Calculated properties

formula; symmetry; theory; result
FeIr5In4; P4/mmm; r2SCAN; "field gradient Vzz (Fe) 2.17 ×10²¹ V/m²; field gradient's asymmetry (Fe) 0.00"
Rb2CuIrCl6; P-3m1; r2SCAN+rVV10; "field gradient Vzz (Rb) 2.21 ×10²¹ V/m²; field gradient's asymmetry (Rb) 0.00; quadrupole coupling size (Rb) 7.12 MHz; highest NQR line (Rb) 3.56 MHz; field gradient Vzz (Cu) 0.75 ×10²¹ V/m²; field gradient's asymmetry (Cu) 0.00"
C8H16HgMnN12S8; I-4; r2SCAN+rVV10; "field gradient Vzz (Mn) 3.98 ×10²¹ V/m²; field gradient's asymmetry (Mn) 0.00; quadrupole coupling size (Mn) 31.7 MHz; highest NQR line (Mn) 9.52 MHz"
filled skutterudite PrFe4P12; -; r2SCAN; "field gradient Vzz (Pr) 0.00 ×10²¹ V/m²; field gradient Vzz (Fe) 2.68 ×10²¹ V/m²; field gradient's asymmetry (Fe) 0.00; field gradient Vzz (P) -5.47 ×10²¹ V/m²; field gradient's asymmetry (P) 0.70"
Rb4SnO4; P-1; r2SCAN; "field gradient Vzz (Sn) -3.39 ×10²¹ V/m²; field gradient's asymmetry (Sn) 0.73"
ScNbC2; P63/mmc; r2SCAN; "field gradient Vzz (Sc) 0.87 ×10²¹ V/m²; field gradient's asymmetry (Sc) 0.00; quadrupole coupling size (Sc) 4.62 MHz; highest NQR line (Sc) 0.990 MHz; field gradient Vzz (Nb) -2.98 ×10²¹ V/m²; field gradient's asymmetry (Nb) 0.00"
CoP3O9; Pccn; r2SCAN+U; "field gradient Vzz (Co) 16.3 ×10²¹ V/m²; field gradient's asymmetry (Co) 0.17; quadrupole coupling size (Co) 166 MHz; highest NQR line (Co) 35.4 MHz"
Ba3Ga3Si2; Cmcm; r2SCAN; "field gradient Vzz (Si) -2.80 ×10²¹ V/m²; field gradient's asymmetry (Si) 0.19"
FrOsF6; R-3; r2SCAN; "field gradient Vzz (Fr) 7.75 ×10²¹ V/m²; field gradient's asymmetry (Fr) 0.00; field gradient Vzz (F) 13.7 ×10²¹ V/m²; field gradient's asymmetry (F) 0.06"
Cs3Li2UBr9; P-3m1; r2SCAN+U; "field gradient Vzz (Li) 0.117 ×10²¹ V/m²; field gradient's asymmetry (Li) 0.00; quadrupole coupling size (Li) 0.113 MHz; highest NQR line (Li) 0.057 MHz"
Au2Sn; Pnma; r2SCAN; "field gradient Vzz (Sn) -6.13 ×10²¹ V/m²; field gradient's asymmetry (Sn) 0.02"
LaTi6O12; Cm; r2SCAN+U; "field gradient Vzz (La) 27.5 ×10²¹ V/m²; field gradient's asymmetry (La) 0.08; quadrupole coupling size (La) 137 MHz; highest NQR line (La) 29.3 MHz"
CsGd2Cu3S5; Cmcm; r2SCAN; "field gradient Vzz (Cs) 10.0 ×10²¹ V/m²; field gradient's asymmetry (Cs) 0.66; quadrupole coupling size (Cs) 0.832 MHz; highest NQR line (Cs) 0.170 MHz; field gradient Vzz (Gd) -3.35 ×10²¹ V/m²; field gradient's asymmetry (Gd) 0.95"
V5RhPd4; P4/mmm; r2SCAN; "field gradient Vzz (Rh) 4.18 ×10²¹ V/m²; field gradient's asymmetry (Rh) 0.00"
Na3TlAs2; Ibam; r2SCAN+rVV10; "field gradient Vzz (Tl) -83.7 ×10²¹ V/m²; field gradient's asymmetry (Tl) 0.02; field gradient Vzz (As) 25.6 ×10²¹ V/m²; field gradient's asymmetry (As) 0.00; quadrupole coupling size (As) 193 MHz; highest NQR line (As) 96.3 MHz"
Sr5O(AsO4)3; P63/m; r2SCAN; "field gradient Vzz (As) 0.92 ×10²¹ V/m²; field gradient's asymmetry (As) 0.00; quadrupole coupling size (As) 6.88 MHz; highest NQR line (As) 3.44 MHz"
CsMnBr2Cl; P4/mmm; r2SCAN+U+rVV10; "field gradient Vzz (Cs) -0.74 ×10²¹ V/m²; field gradient's asymmetry (Cs) 0.00; quadrupole coupling size (Cs) 0.061 MHz; highest NQR line (Cs) 0.013 MHz; field gradient Vzz (Mn) -1.18 ×10²¹ V/m²; field gradient's asymmetry (Mn) 0.00"
Ba3SrCu2; C2/m; r2SCAN+rVV10; "field gradient Vzz (Sr) 3.76 ×10²¹ V/m²; field gradient's asymmetry (Sr) 0.17; quadrupole coupling size (Sr) 27.7 MHz; highest NQR line (Sr) 4.61 MHz"
TlAcF4; I41/amd; r2SCAN; "field gradient Vzz (Tl) 3.49 ×10²¹ V/m²; field gradient's asymmetry (Tl) 0.00; field gradient Vzz (Ac) -2.48 ×10²¹ V/m²; field gradient's asymmetry (Ac) 0.00; field gradient Vzz (F) 1.35 ×10²¹ V/m²; field gradient's asymmetry (F) 0.28"
K2MgBr6; C2/m; r2SCAN+rVV10; "field gradient Vzz (K) 1.85 ×10²¹ V/m²; field gradient's asymmetry (K) 0.81; quadrupole coupling size (K) 2.69 MHz; highest NQR line (K) 1.48 MHz; field gradient Vzz (Mg) -2.45 ×10²¹ V/m²; field gradient's asymmetry (Mg) 0.54"
C12H12BrPS; P-1; r2SCAN+rVV10; "field gradient Vzz (P) 2.39 ×10²¹ V/m²; field gradient's asymmetry (P) 0.70; field gradient Vzz (S) 19.6 ×10²¹ V/m²; field gradient's asymmetry (S) 0.03; quadrupole coupling size (S) 32.8 MHz; highest NQR line (S) 16.4 MHz"
(NH4)2TiF5; Pnma; r2SCAN+U+rVV10; "field gradient Vzz (Ti) -3.92 ×10²¹ V/m²; field gradient's asymmetry (Ti) 0.47; quadrupole coupling size (Ti) 23.4 MHz; highest NQR line (Ti) 4.91 MHz"
Tl2MnGeBr6; R-3; r2SCAN+U+rVV10; "field gradient Vzz (Ge) 0.64 ×10²¹ V/m²; field gradient's asymmetry (Ge) 0.22; quadrupole coupling size (Ge) 3.05 MHz; highest NQR line (Ge) 0.506 MHz; field gradient Vzz (Br) 21.4 ×10²¹ V/m²; field gradient's asymmetry (Br) 0.11"
Rb2LiPS4; P-1; r2SCAN+rVV10; "field gradient Vzz (Li) 0.074 ×10²¹ V/m²; field gradient's asymmetry (Li) 0.53; quadrupole coupling size (Li) 0.072 MHz; highest NQR line (Li) 0.037 MHz; field gradient Vzz (P) 0.89 ×10²¹ V/m²; field gradient's asymmetry (P) 0.92"